barium-doped Hf0.5Zr0.5O2 in the polar Pca2_1 phase, Ba on 3.12% of cation sites with compensating V_O on 1.56% of O sites, (001) film at +1% biaxial strain, one quasi-random Zr16Hf15BaO63 cell, uniform polarization reversal with the polar and spacer layers swapping roles by PBEsol (remark: not checked against measurements) -> switching barrier 31.2 meV per formula unit, energy of the reversed state relative to the start, with the dopants left in place 21.2 meV per formula unit, spontaneous polarization (half the charge switched along c) 46.2 μC/cm²
amorphous InZnO_x (In/Zn = 5/1), In atom (bonded to 6 O and 1 H; to 6 O without the defect; 2.14 Å from the defect) at interstitial H (charge -1; as H on metal; nearest metals In at 1.8 Å, In at 1.9 Å, In at 2.1 Å, Zn at 3.1 Å and In at 3.4 Å) by r²SCAN (remark: such values missed their lab check, which had only other elements; a learned potential made the glass; the structure isn't a minimum in HSE06; usually not the lowest form at this charge) -> quadrupole coupling C_Q of ¹¹⁵In 170 MHz, field-gradient asymmetry η 0.89
Ge(111) with one H on each top Ge atom, etch step (*Ge)3GeCl + H2O(g) → (*Ge)2GeCl(OH) + *GeH (H2O breaking the Ge-Ge back bond), 1.25 nm² cell by HSE06-D3(BJ)//r2SCAN+rVV10 (remark: r2SCAN+rVV10 missed its lab check on barriers) -> activation barrier (from the adsorbed state) 2.36 eV, transition-state energy (relative to the separated reactants) 2.14 eV, reverse barrier 1.20 eV
the reaction Rh(EtCp)(cod)* → Rh(cod)* + (EtCp)* on Rh(111) precovered with 5.7 NH per nm², 1.57 nm² cell, cod: 1,5-cyclooctadiene by harmonic transition-state theory on rev-vdW-DF2 (remark: this method missed its lab check on clean surfaces' barriers; any barrier to entering the layer is left out; the saddle is mainly another motion than the bond's breaking; may be too fast, as any rise to the separated fragments isn't counted) -> log10 of the reaction probability per collision from the gas (300 °C, if the layer doesn't block it) -6.6